PBE0-1/3 run on zinc blende HgSe (#216) finished: calculated maximum gap around the Fermi energy = 0.858 eV, calculated electronic gap between occupied and empty levels = 0.858 eV [experiment: band gap = 0.0 eV (zero-gap material)]